Simulation summary

HSE06 predicts that ZrRuAl (Cmcm) has a density of states within about 0.2 eV of the Fermi level of 0.403 states/eV per atom.

PBEsol predicts that Ba3SnTi2O9 (P-3m1) (remark: without LO-TO splitting) has a highest zone-center phonon of 742 cm-1.

SevenNet-l3i5 (machine-learned potential) gives Ba2ZnO2Cl2 (C2/m) (remark: without LO-TO splitting) a highest zone-center phonon of 706 cm-1.

MS2 gives Sr2RhAg (P4/mmm) a volume of 26.2 Å³/atom.

PBEsol gives AlInGaBAs4 (Pm) a volume of 21.5 Å³/atom.

PBEsol gives Al4P3As (P-4m2) (+1.6% axial strain in the [100] direction) a volume of 21.3 Å³/atom.

PBEsol predicts that Ge3S2Te (P-3m1) has a volume of 21.1 Å³/atom.

SevenNet-l3i5 (machine-learned potential) predicts that GdAuZn2Ga (I-4m2) has a formation energy of -0.48 eV/atom.

r²SCAN+D3(BJ) predicts that NaRhF6 (R-3) (under biaxial strain of -1.6% in the (0001) plane) has a density of states within about 0.2 eV of the Fermi level of 0.675 states/eV per atom, a spin polarisation near the Fermi level of -100 %, a largest spin moment on one atom of 1.096 μB, an energy relative to the unstrained cell of 0.482 meV/atom and a mean in-plane stress, positive in tension of -0.461 GPa.

r2SCAN gives ZnIn2SnN4 (I-4) (shear strain of +2.25% between the [100] and [001] directions) (remark: without LO-TO splitting) a highest zone-center phonon of 624 cm-1.

PET-OMAD-S (machine-learned potential) gives CaMgSbH (P4/nmm) a formation energy of -0.67 eV/atom.

LDA predicts that AuCuHgGeS4 (I-4) has a formation energy of -0.30 eV/atom.